r2SCAN+U and HSE06 gives low-temperature 2H-barium manganese trioxide a longitudinal e_max of 1.54 C m⁻², a largest longitudinal piezoelectric modulus d of 7.5 pC/N, a largest shear piezoelectric modulus d of 4.3 pC/N, an absolute value of the hydrostatic piezoelectric modulus dh of 10.6 pC/N, a max. longitudinal piezo voltage constant g of 18.0 mV m/N and a largest thin-film piezoelectric coefficient e31,f of 0.32 C m⁻².
r²SCAN gives SrLaGaO4 (strontium lanthanum gallate) in I4mm, #107 a longitudinal e_max of 1.59 C m⁻², a largest longitudinal piezoelectric modulus d of 11.5 pC/N, a largest shear piezoelectric modulus d of 14.1 pC/N, an absolute value of the hydrostatic piezoelectric modulus dh of 1.0 pC/N, a max. longitudinal piezo voltage constant g of 55.7 mV m/N and a max. thickness-mode k² of 5.2 %.
r²SCAN gives AgGeBO4 in I-4 a longitudinal e_max of 0.17 C m⁻², a largest longitudinal piezoelectric modulus d of 1.9 pC/N, a largest shear piezoelectric modulus d of 10.0 pC/N, an absolute value of the hydrostatic piezoelectric modulus dh of 0.0 pC/N, a max. longitudinal piezo voltage constant g of 27.8 mV m/N and a max. thickness-mode k² of 0.3 %.
r²SCAN gives h-yttrium indate a longitudinal e_max of 0.04 C m⁻², a largest longitudinal piezoelectric modulus d of 0.0 pC/N, a largest shear piezoelectric modulus d of 0.1 pC/N, an absolute value of the hydrostatic piezoelectric modulus dh of 0.3 pC/N, a max. longitudinal piezo voltage constant g of 0.3 mV m/N and a max. thickness-mode k² of 0.0 %.
r2SCAN+rVV10 and r2SCAN gives Tl2S5 (dithallium pentasulfide) in P212121, #19 a longitudinal e_max of 0.03 C m⁻², an absolute value of the hydrostatic piezoelectric modulus dh of 0.0 pC/N, a max. thickness-mode k² of 0.0 %, a maximum thickness-shear-mode (TSM) coupling coefficient k² of 0.4 %, a largest thin-film piezoelectric coefficient e31,f of 0.17 C m⁻² and a maximum piezoelectric energy-harvesting figure of merit (FOM) of 0.2 GPa.
r2SCAN and HSE06 predicts that Gd3ZnAlS7 in P63, #173 has a longitudinal e_max of 1.02 C m⁻², a largest longitudinal piezoelectric modulus d of 16.8 pC/N, a largest shear piezoelectric modulus d of 16.7 pC/N, an absolute value of the hydrostatic piezoelectric modulus dh of 8.7 pC/N, a max. longitudinal piezo voltage constant g of 125 mV m/N and a max. thickness-mode k² of 9.8 %.
r²SCAN gives Ba2WO3F4 in Cc, #9 a longitudinal e_max of 0.82 C m⁻², a largest longitudinal piezoelectric modulus d of 8.6 pC/N, a largest shear piezoelectric modulus d of 15.3 pC/N, an absolute value of the hydrostatic piezoelectric modulus dh of 1.5 pC/N, a max. longitudinal piezo voltage constant g of 47.8 mV m/N and a max. thickness-mode k² of 2.5 %.
r2SCAN+rVV10 and r2SCAN predicts that Janus SnSeS has a longitudinal e_max of 0.16 C m⁻², a largest longitudinal piezoelectric modulus d of 3.6 pC/N, a largest shear piezoelectric modulus d of 6.8 pC/N, an absolute value of the hydrostatic piezoelectric modulus dh of 2.2 pC/N, a max. longitudinal piezo voltage constant g of 43.7 mV m/N and a max. thickness-mode k² of 0.3 %.
r2SCAN and HSE06 predicts that Y3AlVS7 in P63, #173 has a longitudinal e_max of 0.79 C m⁻², a largest longitudinal piezoelectric modulus d of 8.1 pC/N, a largest shear piezoelectric modulus d of 7.9 pC/N, an absolute value of the hydrostatic piezoelectric modulus dh of 5.1 pC/N, a max. longitudinal piezo voltage constant g of 63.4 mV m/N and a max. thickness-mode k² of 4.3 %.
r²SCAN predicts that CsB3O5 (caesium triborate) in P212121, #19 has a longitudinal e_max of 0.07 C m⁻², a largest longitudinal piezoelectric modulus d of 1.8 pC/N, a largest shear piezoelectric modulus d of 6.2 pC/N, an absolute value of the hydrostatic piezoelectric modulus dh of 0.0 pC/N, a max. longitudinal piezo voltage constant g of 34.4 mV m/N and a max. thickness-mode k² of 0.2 %.
r²SCAN predicts that Ca2LaSbO6 in Pc has a longitudinal e_max of 0.34 C m⁻², a largest longitudinal piezoelectric modulus d of 4.1 pC/N, a largest shear piezoelectric modulus d of 5.9 pC/N, an absolute value of the hydrostatic piezoelectric modulus dh of 0.8 pC/N, a max. longitudinal piezo voltage constant g of 22.2 mV m/N and a max. thickness-mode k² of 0.3 %.
r²SCAN predicts that CaTiTeO6 in P312, #149 has a longitudinal e_max of 0.10 C m⁻², a largest longitudinal piezoelectric modulus d of 1.2 pC/N, a largest shear piezoelectric modulus d of 3.8 pC/N, an absolute value of the hydrostatic piezoelectric modulus dh of 0.0 pC/N, a max. longitudinal piezo voltage constant g of 8.2 mV m/N and a max. thickness-mode k² of 0.0 %.
r²SCAN gives Ba6Nb2O11 in P1, #1 a longitudinal e_max of 0.20 C m⁻², a largest longitudinal piezoelectric modulus d of 2.4 pC/N, a largest shear piezoelectric modulus d of 5.1 pC/N, an absolute value of the hydrostatic piezoelectric modulus dh of 0.6 pC/N, a max. longitudinal piezo voltage constant g of 11.9 mV m/N and a max. thickness-mode k² of 0.1 %.
r²SCAN predicts that Y2AgCuO4 in P-6m2 has a longitudinal e_max of 0.02 C m⁻², a largest longitudinal piezoelectric modulus d of 0.2 pC/N, a largest shear piezoelectric modulus d of 0.3 pC/N, an absolute value of the hydrostatic piezoelectric modulus dh of 0.0 pC/N, a max. longitudinal piezo voltage constant g of 1.6 mV m/N and a max. thickness-mode k² of 0.0 %.
r²SCAN gives ScTaIr2Sb2 in Pmn21, #31 a longitudinal e_max of 0.40 C m⁻², a largest longitudinal piezoelectric modulus d of 2.4 pC/N, a largest shear piezoelectric modulus d of 4.0 pC/N, an absolute value of the hydrostatic piezoelectric modulus dh of 0.3 pC/N, a max. longitudinal piezo voltage constant g of 12.5 mV m/N and a max. thickness-mode k² of 0.3 %.
r2SCAN+rVV10 and r2SCAN predicts that ZnAlSbTe in R3m, #160 has a longitudinal e_max of 0.13 C m⁻², a largest longitudinal piezoelectric modulus d of 1.6 pC/N, a largest shear piezoelectric modulus d of 2.6 pC/N, an absolute value of the hydrostatic piezoelectric modulus dh of 1.1 pC/N, a max. longitudinal piezo voltage constant g of 16.1 mV m/N and a max. thickness-mode k² of 0.2 %.
r²SCAN predicts that Ag2AlBS4 in I-4, #82 has a longitudinal e_max of 0.33 C m⁻², a largest longitudinal piezoelectric modulus d of 7.3 pC/N, a largest shear piezoelectric modulus d of 17.7 pC/N, an absolute value of the hydrostatic piezoelectric modulus dh of 0.0 pC/N, a max. longitudinal piezo voltage constant g of 92.1 mV m/N and a max. thickness-mode k² of 1.2 %.
r2SCAN+rVV10 and r2SCAN gives Sr4OI6 in P63mc, #186 a longitudinal e_max of 0.08 C m⁻², a largest longitudinal piezoelectric modulus d of 2.2 pC/N, a largest shear piezoelectric modulus d of 2.4 pC/N, an absolute value of the hydrostatic piezoelectric modulus dh of 1.0 pC/N, a max. longitudinal piezo voltage constant g of 30.2 mV m/N and a max. thickness-mode k² of 0.2 %.
r2SCAN+rVV10 and r2SCAN gives Hg2Cd2ZnTe5 in I-4m2, #119 a longitudinal e_max of 0.08 C m⁻², a largest longitudinal piezoelectric modulus d of 1.8 pC/N, a largest shear piezoelectric modulus d of 3.2 pC/N, an absolute value of the hydrostatic piezoelectric modulus dh of 0.0 pC/N, a max. longitudinal piezo voltage constant g of 14.1 mV m/N and a max. thickness-mode k² of 0.1 %.
r²SCAN predicts that NaSm3SiS7 in P63, #173 has a longitudinal e_max of 1.15 C m⁻², a largest longitudinal piezoelectric modulus d of 20.3 pC/N, a largest shear piezoelectric modulus d of 24.1 pC/N, an absolute value of the hydrostatic piezoelectric modulus dh of 1.4 pC/N, a max. longitudinal piezo voltage constant g of 108 mV m/N and a max. thickness-mode k² of 7.2 %.
r²SCAN gives Ca4Mg4Fe3H22 in P-43m, #215 a longitudinal e_max of 0.22 C m⁻², a largest longitudinal piezoelectric modulus d of 2.2 pC/N, a largest shear piezoelectric modulus d of 3.8 pC/N, an absolute value of the hydrostatic piezoelectric modulus dh of 0.0 pC/N, a max. longitudinal piezo voltage constant g of 17.0 mV m/N and a max. thickness-mode k² of 0.3 %.
r2SCAN and HSE06 predicts that Cu3O2(AsO4) in Cmc21 has a longitudinal e_max of 0.66 C m⁻², a largest longitudinal piezoelectric modulus d of 2.7 pC/N, a largest shear piezoelectric modulus d of 3.0 pC/N, an absolute value of the hydrostatic piezoelectric modulus dh of 5.2 pC/N, a max. longitudinal piezo voltage constant g of 24.7 mV m/N and a max. thickness-mode k² of 2.2 %.
r2SCAN+U and HSE06 predicts that TbFe3(BO3)4 (terbium ferroborate) in R32, #155 has a longitudinal e_max of 0.89 C m⁻², a largest longitudinal piezoelectric modulus d of 9.0 pC/N, a largest shear piezoelectric modulus d of 21.5 pC/N, an absolute value of the hydrostatic piezoelectric modulus dh of 0.0 pC/N, a max. longitudinal piezo voltage constant g of 65.5 mV m/N and a max. thickness-mode k² of 2.0 %.
r2SCAN+U and HSE06 predicts that MnZrSnO6 in P42nm, #102 has a longitudinal e_max of 0.10 C m⁻², a largest longitudinal piezoelectric modulus d of 0.5 pC/N, a largest shear piezoelectric modulus d of 0.6 pC/N, an absolute value of the hydrostatic piezoelectric modulus dh of 0.2 pC/N, a max. longitudinal piezo voltage constant g of 2.9 mV m/N and a max. thickness-mode k² of 0.0 %.